HSE06 gives interstitial Cl (Clᵢ) in As₂Se₃ [C2/m, monoclinic] a minimum Cl–Se interatomic distance in charge state +1 of 2.29 Å and a minimum Cl–Se interatomic distance in charge state -1 of 2.75 Å. DD-RSH-CAM gives interstitial Cl in 2H-WSe2 [P63/mmc] a minimum Cl–Se interatomic distance in charge state +1 of 2.24 Å and a minimum Cl–Se interatomic distance in charge state -1 of 2.71 Å.